Calculations on the (001) surface of Ti4MnRu3 (space group P4/mmm) with r²SCAN yield a surface energy of 2.02 J/m2.
Calculations on the BaNiTeO$_{6}$(10$\bar{1}$1) surface (space group P312) (spin-paired calculation) with r²SCAN (remark: may be polar) yield a surface energy of 1.06 J/m2.
With r²SCAN, we obtain for the Na$_{2}$CuF$_{4}$(11$\bar{2}$) surface (space group P2$_{1}$/c) a surface energy of 0.46 J/m2.
With r²SCAN, we obtain for the Ag$_{16}$Al$_{15}$SbSe$_{8}$S$_{24}$(1$\bar{1}$0) surface (space group P1) a surface energy of 0.49 J/m2.